Calculated properties

Within RPA@r2SCAN, AsS₂ (P3̄m1, trigonal) is found to have a formation energy of -0.05 eV per atom.
LaTiNO2 (Pmma) was studied in PBEsol, where its formation energy equals -2.81 eV per atom.
PdNi₇Ge₄ (P3̄m1, trigonal) was studied in HSE06 (remark: doubtful: it includes the strain energy of another functional's geometry), where its formation energy equals -0.34 eV per atom.
WS₂ (tungsten(IV) sulfide) (R3̄m, rhombohedral) was studied in PET-MAD-S 1.6 (machine-learned potential) (remark: doubtful: it includes the strain energy of another functional's geometry), where its formation energy equals -0.66 eV per atom. As measured, WS2 (P63/mmc) has a formation enthalpy of -62 kcal/mol (298 K).